compound & symmetry & case & functional & theoretical surface electronic gap [eV] \\
\hline
orthorhombic Ta₂O₅ & Pbam & (100) slab, terminated by O over Ta & DFT-r2SCAN & 3.44 \\
C7H7KO6S & P-1 & (010) surface, ending in H over O & r2SCAN+rVV10 & 3.58 \\
jimboite (Mn₃(BO₃)₂) & - & (011) slab, terminated by O over MnO & r2SCAN+U & 2.86 \\
tellurite (TeO₂) & - & (021) slab, terminated by O over Te & r2SCAN+rVV10 & 3.05 \\
trigonal BaMg₂Bi₂ & P3̄m1 & (101̄1) slab, terminated by Mg over Bi & r2SCAN+rVV10 & 1.06 \\
orthorhombic CsPbBr₃ & - & (001) slab, terminated by a half layer of Br over Pb & r2SCAN+rVV10 & 3.24 \\
rhombohedral Al₂(SeO₄)₃ & R3̄ & (0001) slab, terminated by Al over 3 O and 3 O & DFT-r2SCAN & 3.91 \\
orthorhombic AgHfF₅ & Immm & (010) slab, terminated by F over AgHfF₃ & DFT-r2SCAN & 2.96 \\
monoclinic Sc₄SeS₅ & C2/m & (201) slab, terminated by a half layer of Se over S & DFT-r2SCAN & 0.44 \\
orthorhombic Mg₄Se₃S & Pmn2₁ & (010) slab, terminated by Mg₂Se₂ over Mg₂SeS & r2SCAN+rVV10 & 3.13 \\
triclinic RbY(SeO₃)Cl₂ & P1̄ & (010) slab, terminated by O over Cl & DFT-r2SCAN & 4.93 \\
orthorhombic Y₂S₃ & Pnma & (101) slab, terminated by S over S and YS & DFT-r2SCAN & 0.99 \\